1. L21 HfNi2Sn, (110) surface, 4.4 Å slab: r²SCAN DOS within ~0.2 eV of EF 0.737 states/eV per atom
2. rhombohedral Zr-V-Al compound Zr2VAl3 (R-3m, rhombohedral), Si_{Al}, 1 in every 12 substituted: MACE-MPA-0 (machine-learned potential) substitution energy -0.51 eV